Calculated properties

| Formula | Case | Method | Remark | Adsorption energy before reaction, E(adsorbed) − E(separated) [eV] | Energy of the separated products relative to the separated reactants [eV] | Reaction energy ΔE, separated reactants → separated products, at the most favorable site found [eV] | E(adsorbed products) − E(separated reactants), before desorption [eV] | Desorption energy of the volatile product [eV] |
|---|---|---|---|---|---|---|---|---|
| α-cristobalite SiO2(101) with 4.9 single silanols per nm² | reaction O-Ni(iPr-amd)* + N2H4 → O-Ni(NHNH2)* + HiPr-amd (co-reactant's ligand exchange; following O-H* + Ni(iPr-amd)2 → O-Ni(iPr-amd)* + HiPr-amd; the grafted Ni is bonded to one O and one OH of the surface; iPr-amd = N,N'-diisopropylacetamidinato), 1.63 nm² cell | ωB97M-V//r2SCAN+rVV10 | not checked against measurements; the reference surface isn't in its lowest form; the reference surface relaxed to a lower form; the surface rearranged as it relaxed | -1.11 | 1.67 | 0.81 | -0.13 | 1.80 |